Formula; Symmetry; Theory; Result
YScPd; P31m; r²SCAN; "length of lattice vector a 7.079 angstrom; unit-cell parameter c 4.779 angstrom"
Sr5BiAs2; Fmmm, No. 69; r2SCAN+rVV10; density of states N(E) averaged over approximately EF ± 0.4 eV 0.290 states/eV per atom